Simulation summary

Formula & Space group & Case & Theory & Remark & Result \\
\hline
baddeleyite-type hafnia & - & $\mathrm{V_{O}}$-$\mathrm{N_{O}}$ pair, first O site 4-coordinate by Hf, mean 2.20 Å, second O site 3-coordinate by Hf, mean 2.08 Å, spin-only moments 1 μB (charge +2) and 0 μB (charge +1), charge +2 in a higher-lying local minimum & r²SCAN & one charge is never the lowest (negative U); this method missed its lab check & E(2+/+) - E$_{VBM}$ 0.17 eV; E$_{CBM}$ - E(2+/+) 4.41 eV \\
platinum dialuminide & Fm$\bar{3}$m & free-standing (110) slab, 1.46 nm thick,, thickness of 7 atomic planes & PBEsol on rescaled r2SCAN geometries & - & density of states at the Fermi level 0.424 states/(eV atom) \\
yttria & Ia$\bar{3}$ & bixbyite structure, uniaxial tension along [100], other stresses relaxed & r²SCAN & - & volume change at 1% tensile strain 0.3 %; volume change at 2.5% tensile strain 0.8 %; volume change at 5% tensile strain 1.8 %; volume change at 7.5% tensile strain 2.7 %; volume change at 10% tensile strain 3.7 %; volume change at 12.5% tensile strain 4.9 % \\
wurtzite aluminum nitride & P6$_3$mc & $\mathrm{Li_{Al}}$ center, charge -1, spin 1/2, about C3v symmetry, nucleus: Li with 4 N at 1.95 to 2.37 Å, part of the defect, 2.37 Å from the atom with the most spin & HSE06 & - & isotropic hyperfine constant a(⁷Li) -7.27 MHz; dipolar HFCC A$_{dip}$ of ⁷Li (A∥ = A$_{iso}$ + 2A_dip) 2.54 MHz; ⁷Li quadrupolar coupling constant C$_Q$ -0.41 MHz; electric field gradient asymmetry parameter 0.00; atomic spin population (Voronoi partitioning) 0.018 electrons; s-projected spin magnetization within the atom's PAW sphere -0.001 electrons \\
3MS on a bare Al(111) slab & - & non-dissociative adsorption, θ = 0.91 nm⁻² & r2SCAN+rVV10 & - & adsorbate-induced work-function shift, Δφ -0.66 eV \\
sapphire (aluminum oxide) & - & $\mathrm{Li_{Al}}$ center, spin magnetic moments of 0 and 1 μB in charge states 0 and -1, respectively & DD-r2SCAN & a lower electronic state was found; one vibration describes it poorly; such barriers missed their lab check, and real ones can be far lower & classical thermal barrier for hole capture from the 1D configuration-coordinate model, starting charge state -1 0.50 eV \\
bilayer of GaSe-type GaInSe2 (Se-Ga-In-Se from the bottom) on GaSe-type GaInSe2 (Se-In-Ga-Se from the bottom) in AbbA AbbA stacking & - & atomic planes listed from the bottom, A/B/C for anions and a/b/c for cations & HSE06-D3(BJ) on r2SCAN+rVV10 geometries & not checked against measurements; sensitive to the layer spacing, which this method didn't relax & energy referenced to the AbbA BccB configuration 122.18 meV per unit cell \\
GaP (F-43m) with Be on 3.12% of the Ga sites (7.7×10²⁰ cm⁻³) & - & periodic array of neutral dopants, at the undoped r2SCAN lattice, no spin-orbit coupling & TASK on r2SCAN geometries & the same calculation in HSE06 missed its lab check & calculated E$_g$(doped) − E$_g$(undoped), taken between host-like band edges -0.006 eV \\